Simulation summary

## monoclinic WPO₅ (space group C2/c), N substituting for O (site 1 of 3), 1 out of 20
r²SCAN results
cell parameter a: 7.393 Å
cell length b: 7.395 Å
lattice constant c: 7.335 Å
average of the 2 shortest interatomic distances from the doping site: 1.826 Å
relative change in volume per atom: -2.902 %

## ZrMn₂Ge₂, (100) film, thickness ≈ 8 Å, indices referred to the ordered cell, Ti substituted for the outermost Mn
GGA-PBEsol results
average DOS within approximately ±0.2 eV of the Fermi level: 0.777 states/eV per atom
spin polarization near the Fermi level: -11.49 %
maximum atom-resolved spin moment: 0.555 μ_B

## monoclinic ordered Mg₀.₂Cd₀.₈S₀.₆Te₀.₂Se₀.₂ (space group Pm)
GGA-PBEsol results
electron band mass: 0.11 m_0

## orthorhombic ordered AlP₀.₂₅As₀.₂₅Sb₀.₅ (space group Pmm2), S substituting for As, 1 out of 4
GGA-PBEsol results
computed largest gap near E_F: 0.455 eV
computed gap between the highest occupied and lowest unoccupied levels: 0.000 eV

## NiK₂O₂, (110) film, t ≈ 11 Å, outermost Ni atoms replaced with Mn
HSE results
remark: doubtful: differences from other cells or methods may come from unequal k-meshes, smearings or other settings
maximum atom-resolved spin moment: 3.627 μ_B

## tetragonal Pt₇ScCa₂P₃ (space group I-4m2), neutral vacant Pt site (site 2 of 4), 26-atom supercell, referenced to the pure elements
LDA results
remark: doubtful: it includes the strain energy of another functional's geometry
energy of formation: 1.96 eV

## CsRbLa2O4 (space group P-6m2), (11-20) surface, 9.3 Å film
HSEsol results
computed smallest valence-to-conduction band gap at the same k-point: 2.617 eV

## monoclinic PdRb₂Cl₄F₂ (space group C2/m), K substituting for Rb, 1 out of 8
HSE results
computed largest gap near E_F: 2.646 eV
computed gap between the highest occupied and lowest unoccupied levels: 2.646 eV

## tetragonal K₄Ru₂OCl₁₀ (potassium μ-oxo-bis(pentachlororuthenate(IV))) (space group I4/mmm)
HSE results
computed largest gap near E_F: 1.744 eV
computed gap between the highest occupied and lowest unoccupied levels: 1.744 eV

## rhombohedral Al₄RhYGe₂ (11-20) (space group R-3m), 4.1 Å thick layer
HSEsol results
E_vac − E_F: 4.03 eV

## hexagonal AlGa₂Zr₆ (space group P-62m)
PET-OMAD-S (machine-learned potential) results
remark: without LO-TO splitting
maximum zone-center phonon frequency (no LO-TO splitting): 368 1/cm

## cubic Ir₃Nb (311) (space group Pm-3m), 4.7 Å thick layer
r²SCAN results
surface energy γ: 3.18 J m⁻²